Simulation summary

Q: What does r2SCAN with HSE06 band edges give for substitutional Sn on the Ti site in ordered PbZr0.5Ti0.5O3 (R3m)?
A: The most positive stable charge state is 1 e and the lowest charge state that is stable is 0.00 e.

Task: estimate the r2SCAN with HSE06 band edges result for substitutional As on the Ti site in tetragonal perovskite barium titanate (remark: the perfect host is probably unstable at 0 K; this method missed its lab check).
Answer: most positive stable charge state 1 e and lowest charge state that is stable -1 e

Q: What does r2SCAN with HSE06 band edges give for substitutional Au on the Ga site in corundum-type gallium oxide?
A: The most positive stable charge state is 2 e and the lowest charge state that is stable is -2 e.

Task: estimate the r2SCAN+rVV10 with HSE06 band edges result for substitutional Fe on the Cd site in hexagonal cadmium selenide (remark: this method missed its lab check).
Answer: most positive stable charge state 1 e and lowest charge state that is stable 0.00 e

Task: estimate the HSE06 result for interstitial N in ZnInGaO4 (R3m) (remark: a lower state may be missing; a further charge may be stable; this method missed its lab check).
Answer: most positive stable charge state 3 e and lowest charge state that is stable 0.00 e

Q: What does DD-RSH-CAM give for B on Ti's site in rutile TiO2 (P42/mnm) (remark: this method missed its lab check)?
A: The most positive stable charge state is 3 e and the lowest charge state that is stable is -1 e.

Q: What does r2SCAN with HSE06 band edges give for substitutional P on the Si site in zinc-blende Ge0.5Si0.5 (remark: a further charge may be stable; this method missed its lab check)?
A: The most positive stable charge state is 1 e and the lowest charge state that is stable is 0.00 e.

Q: What does HSE06 give for isolated cobalt adatom on an unsupported phosphorene monolayer?
A: The maximum stable charge state is 1 e and the stable charge state, min. is 0.00 e.

Q: What does DD-RSH-CAM give for substitutional As on the Nb site in trigonal lithium niobate (remark: the carriers may be the host's own; a charge may not be stable)?
A: The most positive stable charge state is 4 e.

Q: What does r2SCAN+rVV10 with HSE06 band edges give for substitutional As on the S site in 3R-molybdenum disulfide (at the 3a Wyckoff position with 3 Mo nearest neighbours, average distance 2.40 Å) (remark: this method missed its lab check)?
A: The most positive stable charge state is 0.00 e and the lowest charge state that is stable is -1 e.

Q: What does HSE06 give for substitutional La on the Hf site in ordered Hf0.5Zr0.5O2 (P2_1) (alloy with an ordered atomic arrangement) (remark: not checked against measurements)?
A: The most positive stable charge state is 1 e and the lowest charge state that is stable is -1 e.

Task: estimate the DD-RSH-CAM result for substitutional Si on the O site in hafnium oxide (HfO2) (Pca2_1) (at the 4a Wyckoff position with 3 Hf + 1 O neighbours, average distance 2.21 Å) (remark: a further charge may be stable).
Answer: most positive stable charge state 6 e and lowest charge state that is stable -2 e

Task: estimate the DD-RSH-CAM result for substitutional B on the S site in zinc-blende cadmium sulfide (remark: a further charge may be stable).
Answer: most positive stable charge state 3 e and lowest charge state that is stable -1 e

Task: estimate the HSE06 result for interstitial Ta in monoclinic ZrO2 (P21/c) (remark: a lower state may be missing; a further charge may be stable; this method missed its lab check).
Answer: most positive stable charge state 5 e and lowest charge state that is stable 0.00 e

Task: estimate the r2SCAN with HSE06 band edges result for F on As's site in CuAu-ordered GaAlAs2 (P-4m2) (an ordered alloy) (remark: a further charge may be stable).
Answer: most positive stable charge state 2 e and lowest charge state that is stable -2 e

Task: estimate the HSE06 result for substitutional Si on the As site in ordered In0.75Al0.25As (P-43m) (alloy with an ordered atomic arrangement) (remark: not checked against measurements).
Answer: most positive stable charge state 0.00 e and lowest charge state that is stable -1 e

Q: What does r2SCAN+rVV10 with HSE06 band edges give for substitutional Ge on the Zn site in cubic zinc telluride (remark: a further charge may be stable)?
A: The most positive stable charge state is 2 e.

Task: estimate the HSE06 result for H in an interstitial position in carbon (C) (Fd-3m) (remark: not checked against measurements).
Answer: most positive stable charge state 1 e and lowest charge state that is stable -1 e

Q: What does DD-RSH-CAM give for W on Sn's site in α-SnO (P4/nmm) (remark: a further charge may be stable; this method missed its lab check)?
A: The most positive stable charge state is 2 e and the lowest charge state that is stable is 0.00 e.

Q: What does r2SCAN with HSE06 band edges give for substitutional Ga on the C site in 3C-silicon carbide (remark: a charge may not be stable; this method missed its lab check)?
A: The most positive stable charge state is 3 e.

Task: estimate the HSE06 result for substitutional C on the P site in B3 aluminum phosphide (remark: not checked against measurements).
Answer: most positive stable charge state 0.00 e and lowest charge state that is stable -1 e

Q: What does DD-RSH-CAM give for substitutional Li on the Sn site in tetragonal rutile tin dioxide (remark: a further charge may be stable)?
A: The most positive stable charge state is 0.00 e and the lowest charge state that is stable is -3 e.

Q: What does DD-RSH-CAM give for substitutional Cu on the Ga site in zinc-blende gallium phosphide (remark: a further charge may be stable; this method missed its lab check)?
A: The most positive stable charge state is 0.00 e and the lowest charge state that is stable is -2 e.

Q: What does HSE06 give for substitutional Mo on the Nb site in B-niobium pentoxide (C2/c)?
A: The most positive stable charge state is 1 e.

Q: What does HSE06 give for C in an interstitial position in alpha-quartz germanium dioxide (P3_121) (remark: a further charge may be stable; a lower state may be missing; this method missed its lab check)?
A: The most positive stable charge state is 4 e and the lowest charge state that is stable is 0.00 e.

Q: What does HSE06 give for substitutional Pb on the Al site in B3 aluminum arsenide (remark: a lower state may be missing; a further charge may be stable; this method missed its lab check)?
A: The most positive stable charge state is 1 e and the lowest charge state that is stable is -1 e.

Q: What does DD-RSH-CAM give for C on B's site in BN (F-43m) (remark: this method missed its lab check)?
A: The most positive stable charge state is 1 e and the lowest charge state that is stable is -1 e.

Task: estimate the r2SCAN with HSE06 band edges result for F in an interstitial position in diamond cubic silicon (remark: a lower state may be missing).
Answer: most positive stable charge state 1 e and lowest charge state that is stable -1 e

Q: What does HSE06 give for substitutional defect Bi_Se in an unsupported 1T-PtSe2 sheet one monolayer thick?
A: The maximum stable charge state is 1 e and the stable charge state, min. is -1 e.

Q: What does r2SCAN+rVV10 with HSE06 band edges give for P on Sb's site in orthorhombic Sb2Se3 (Pnma) (on the 4c site with 6 Se neighbours at a mean 2.95 Å) (remark: a charge may not be stable; a further charge may be stable)?
A: The most positive stable charge state is 2 e and the lowest charge state that is stable is -2 e.

Task: estimate the r2SCAN with HSE06 band edges result for substitutional Ge on the Be site in wurtzite beryllium oxide (remark: a further charge may be stable).
Answer: most positive stable charge state 2 e and lowest charge state that is stable -4 e

Task: estimate the DD-RSH-CAM result for substitutional P on the Ga site in cubic gallium arsenide.
Answer: most positive stable charge state 2 e and lowest charge state that is stable 0.00 e